According to PET-OMat-S (machine-learned potential), Mg2SnSiN4 (Pc) has an elastic Debye temperature of 613.9 K.
According to PET-MAD-S 1.6+D3(BJ) (machine-learned potential), Zn4Zr2SiGeN8 (P1) has an elastic Debye temperature of 513.4 K.
At the r2SCAN level, Ga2PSb (Pmc2_1) shows an elastic Debye temperature of 336.0 K.
At the GFN1-xTB (tight binding) level, SiGe3 (P-4m2) shows an elastic Debye temperature of 333.4 K.
According to SevenNet-l3i5+D3(BJ) (machine-learned potential), Y2In2AlGa3O12 (R3) has an elastic Debye temperature of 497.9 K.
At the PET-MAD-S 1.6 (machine-learned potential) level, KRb2Au3Sb2 (R-3m) shows an elastic Debye temperature of 101.7 K.
At the PET-OMat-S (machine-learned potential) level, AlGa3As4 (Pm-3m) shows an elastic Debye temperature of 267.6 K.
According to PBE, In4Al3GaO12 (R3) has an elastic Debye temperature of 561.5 K.
At the PBEsol level, Mg2GeSiN4 (P2_1) shows an elastic Debye temperature of 732.0 K.
According to PET-OMAD-S (machine-learned potential), CsPbBr2Cl (P4/mmm) has an elastic Debye temperature of 127.9 K.
At the MACE-MPA-0 (machine-learned potential) level, CsAlSO (Imma) shows an elastic Debye temperature of 308.9 K.
According to EAM (force field), Fe3Co3Pd2PtNi3 (Pm) has an elastic Debye temperature of 320.1 K.
At the PET-OMAD-S (machine-learned potential) level, Sc5AlN6 (P31m) shows an elastic Debye temperature of 642.0 K.
At the SevenNet-l3i5+D3(BJ) (machine-learned potential) level, Na2TaNbO6 (R3) shows an elastic Debye temperature of 447.4 K.
According to PET-MAD-S 1.6+D3(BJ) (machine-learned potential), CsRb3PbCl6 (R-3c) has an elastic Debye temperature of 152.6 K.
According to PBEsol, CuInSSe (P3m1) has an elastic Debye temperature of 213.6 K.
According to MACE-MPA-0 (machine-learned potential), LaB2O4Br (P-1) has an elastic Debye temperature of 376.8 K.
According to PET-OMat-S (machine-learned potential), Ni6Cu2AgIn3 (P-6m2) has an elastic Debye temperature of 297.5 K.
At the r2SCAN level, In2PN (P-4m2) shows an elastic Debye temperature of 322.0 K.
According to MACE-MPA-0+D3(BJ) (machine-learned potential), ScTaN2O (Cmmm) has an elastic Debye temperature of 303.5 K.
At the SevenNet-0 (machine-learned potential) level, Sc2GeSiO7 (Cm) shows an elastic Debye temperature of 568.0 K.
According to PET-OMat-S (machine-learned potential), B4N3P (Cm) has an elastic Debye temperature of 1426 K.
According to PET-OMAD-S (machine-learned potential), Ba4I5Cl3 (Pm) has an elastic Debye temperature of 143.8 K.
According to PBEsol, CsSnICl2 (P4/mmm) has an elastic Debye temperature of 154.2 K.
At the PET-MAD-S 1.6 (machine-learned potential) level, Ga5AlP3As3 (Pm) shows an elastic Debye temperature of 373.3 K.
At the MACE-MPA-0 (machine-learned potential) level, Ga5P2As3 (Imm2) shows an elastic Debye temperature of 340.2 K.
At the PBE level, zinc silicon nitride (P2_1/c) shows an elastic Debye temperature of 651.9 K.
According to MACE-MPA-0+D3(BJ) (machine-learned potential), InAl2GaO6 (R3) has an elastic Debye temperature of 655.6 K.
At the PBEsol level, InAlS3 (R3c) shows an elastic Debye temperature of 383.7 K.
At the SevenNet-0 (machine-learned potential) level, TiTa2Al9 (C2/m) shows an elastic Debye temperature of 287.5 K.
At the PBEsol+D3 level, Hg2ZnTe2S (Cm) shows an elastic Debye temperature of 168.4 K.
According to PBEsol, SnGe4Si (Imm2) (remark: doubtful) has an elastic Debye temperature of 325.8 K.